Calculated properties

trigonal Cr₆S (No. 162)
functional: r2SCAN
crystal density: 6.713 g/cc
mean distance to the closest neighbouring atom: 2.144 Å
unit-cell edge length a: 4.634 Å
avg. NN distance at the S site (6 neighbors): 2.144 Å

D022 TiAl₃ (No. 139)
functional: PBEsol
crystal density: 3.433 g/cc
mean distance to the closest neighbouring atom: 2.700 Å
unit-cell edge length a: 3.818 Å
c: 8.548 Å
avg. NN distance at the Al site (12 neighbors): 2.810 Å
observed: density 3.3 g/cm³, a = 3.844, c = 8.596 Å (D0_22)

tetragonal Pb₄CaTe₅ (No. 139)
functional: HSE06
crystal density: 7.300 g/cc
mean distance to the closest neighbouring atom: 3.231 Å
unit-cell edge length a: 4.593 Å
c: 32.50 Å
avg. NN distance at the Pb site (6 neighbors): 3.252 Å

tetragonal K₂MnI₅Br (No. 107)
functional: r2SCAN
crystal density: 4.118 g/cc
mean distance to the closest neighbouring atom: 2.924 Å
unit-cell edge length a: 7.911 Å
c: 10.92 Å
avg. NN distance at the K site (12 neighbors): 3.926 Å